Simulation summary

PBEsol predicts that the band of the antisymmetric C-H stretch of CH3 bonded to Si (6 modes per cell) at the reacting site after the step Si-H* + SiMe3(NMe2) → Si-SiMe3* + HNMe2 on (2×1)-reconstructed Si(100) surface with each dimer atom capped by a single H (in-plane cell area of 1.2 nm²) (remark: the product may have lower forms) has an intensity-weighted ⟨ν̃_harm⟩ of 3033 1/cm.